DFT results

Crystal, Case, Method, Remark, Quadrupole coupling C_Q of ⁷¹Ga [MHz], Field-gradient asymmetry η
low-density amorphous structure of InGaZnO4 at 4.75 grams per cubic centimetre, "Ga atom (bonded to 4 O; 3.10 Å from the defect) at interstitial H (charge -1; as H on metal; nearest metals In at 1.9 Å, Zn at 1.9 Å, In at 2.3 Å, Ga at 3.1 Å and In at 3.3 Å)", r2SCAN, such values missed their lab check; a learned potential made the glass; usually not the lowest form at this charge; includes a lasting rearrangement of the glass, 23.1, 0.83